First-principles data

α-AlF3(01-12) carrying one AlF3 adspecies, reaction AlBr2* + F* + SiBr4(g) → AlBr3* + SiFBr3(g) at the added Al atom (originally bonded to 5 F), 1.92 nm² cell
functional: rev-vdW-DF2//r2SCAN+rVV10
remark: not checked against measurements; a state may be metastable
reaction energy of ligand uptake: 0.01 eV

surface-chlorinated monoclinic HfO2(-111) (Cl coverage: 9.2 atoms/nm²), reaction Hf(N2H4)* + N2H4(g) → Hf(N2H4)2* at a top Hf atom (originally bonded to 4 O and 3 Cl), 1.31 nm² cell
functional: ωB97M-V//r2SCAN+rVV10
remark: not checked against measurements; includes the strain of a crowded layer; may include a rearrangement of the surface
reaction energy of ligand uptake: -1.18 eV

amorphous Al2O3 with 7.2 F per nm², reaction Al(PMe3)* + PMe3(g) → Al(PMe3)2* at a top Al atom (originally bonded to 2 O and 2 F), 1.11 nm² cell
functional: RPBE//r2SCAN+rVV10
remark: not checked against measurements; a state may be metastable; crowded by its periodic images; one patch of a glass that a learned potential made; the surface is metastable, as it has a lower form
reaction energy of ligand uptake: 0.74 eV

β-ZrF4 (100) surface, reaction Zr(OCH3)2* + F* + Si(CH3)3(OCH3)(g) → Zr(OCH3)3* + SiF(CH3)3(g) at a top Zr atom (originally bonded to 6 F), 1.54 nm² cell
functional: RPBE//r2SCAN+rVV10
remark: not checked against measurements; a state may be metastable
reaction energy of ligand uptake: 0.33 eV